Computed values

According to DFT (r2SCAN), Ti₂Ba₃GeO₉ (space group #8) has a density of 6.40 g/cm³, an energy above competing phases of 48 meV/atom and a cohesive energy of 6.05 eV/atom. According to DFT (r2SCAN), HfK₂S₂F₂ (space group #12) has a density of 3.99 g/cm³, an energy above competing phases of -58 meV/atom and a cohesive energy of 4.88 eV/atom. According to DFT (r2SCAN), ZnRuTh₂ (space group #225) has a density of 11.27 g/cm³, an energy above competing phases of 191 meV/atom, a cohesive energy of 5.15 eV/atom and a states at Fermi level of 0.73 per eV per atom. At the DFT (r2SCAN) level, Re₂HfSi (space group #225) shows a density of 15.85 g/cm³, an energy above competing phases of 509 meV/atom, a cohesive energy of 6.65 eV/atom and a states at Fermi level of 0.87 per eV per atom. At the r2SCAN+rVV10 level, ordered InSe₀.₅S₀.₅ (space group #160) shows a density of 5.07 g/cm³, an energy above competing phases of 13 meV/atom and a cohesive energy of 3.44 eV/atom. At the DFT (r2SCAN) level, InTiPd₂ (space group #225) shows a density of 9.51 g/cm³, an energy above competing phases of -26 meV/atom, a cohesive energy of 4.44 eV/atom and a states at Fermi level of 0.84 per eV per atom. According to DFT-PBE, CsSn2Ta3O10 (space group Amm2) has a density of 7.10 g/cm³ and a cohesive energy of 6.27 eV/atom. According to DFT (r2SCAN), Ti4B4CN (space group R-3m) has a density of 4.77 g/cm³, an energy above competing phases of 61 meV/atom, a cohesive energy of 6.80 eV/atom and a states at Fermi level of 0.27 per eV per atom. At the r2SCAN+rVV10 level, Ga₂LiSbSe₂ (space group #119) shows a density of 4.75 g/cm³, an energy above competing phases of 64 meV/atom and a cohesive energy of 3.35 eV/atom. At the DFT (r2SCAN) level, Tl₂Hg₂Sr (space group #139) shows a density of 10.00 g/cm³, an energy above competing phases of 45 meV/atom, a cohesive energy of 1.67 eV/atom and a states at Fermi level of 0.44 per eV per atom. According to r2SCAN+rVV10, Sr₂C₇P (space group #2) has a density of 3.13 g/cm³, an energy above competing phases of 17 meV/atom, a cohesive energy of 6.53 eV/atom and a states at Fermi level of 0.22 per eV per atom. At the r2SCAN+rVV10 level, SnNbSb (space group #69) shows a density of 8.43 g/cm³, an energy above competing phases of 15 meV/atom, a cohesive energy of 4.59 eV/atom and a states at Fermi level of 0.30 per eV per atom. At the r2SCAN+rVV10 level, MoNa₃O₃N (space group #8) shows a density of 3.02 g/cm³, an energy above competing phases of 20 meV/atom and a cohesive energy of 4.55 eV/atom. According to optB86b-vdW, BaTe3 (space group P-421m) has a density of 6.30 g/cm³ and an energy above competing phases of -19 meV/atom. At the DFT (r2SCAN) level, ScPd2Be2Al (space group Cmmm) shows a density of 5.88 g/cm³, an energy above competing phases of 80 meV/atom, a cohesive energy of 4.52 eV/atom and a states at Fermi level of 0.58 per eV per atom. According to r2SCAN+rVV10, ordered TlI₀.₂₅Cl₀.₇₅ (space group #229) has a density of 7.28 g/cm³, an energy above competing phases of 41 meV/atom and a cohesive energy of 2.90 eV/atom. At the DFT (r2SCAN) level, MnMoB₂ (space group #38) shows a density of 7.49 g/cm³, an energy above competing phases of 8 meV/atom, a cohesive energy of 5.80 eV/atom and a states at Fermi level of 0.22 per eV per atom. According to DFT (r2SCAN), CaGeN₂ (space group #33) has a density of 4.31 g/cm³, an energy above competing phases of 9 meV/atom and a cohesive energy of 4.68 eV/atom. At the DFT (r2SCAN) level, CaYPd4Au2 (space group Pmm2) shows a density of 10.80 g/cm³, an energy above competing phases of 64 meV/atom, a cohesive energy of 4.40 eV/atom and a states at Fermi level of 0.31 per eV per atom. According to DFT (r2SCAN), Ga₂TlCu (space group #129) (nonmagnetic calculation) has a density of 8.56 g/cm³, a cohesive energy of 2.88 eV/atom and a states at Fermi level of 0.319 per eV per atom. According to r2SCAN+rVV10, ZrBe₂N₂ (space group #164) has a density of 5.37 g/cm³, an energy above competing phases of 181 meV/atom, a cohesive energy of 5.94 eV/atom and a states at Fermi level of 0.12 per eV per atom. According to DFT (LDA), CaBaP (space group #62) has a density of 3.46 g/cm³ and a states at Fermi level of 0.60 per eV per atom. According to DFT (r2SCAN), Mg2Cd (space group Cmcm) has a density of 4.18 g/cm³, an energy above competing phases of 16 meV/atom, a cohesive energy of 1.57 eV/atom and a states at Fermi level of 0.30 per eV per atom. At the DFT (r2SCAN) level, BiLi₅O₅ (space group #12) shows a density of 4.65 g/cm³, an energy above competing phases of 0 meV/atom and a cohesive energy of 3.99 eV/atom.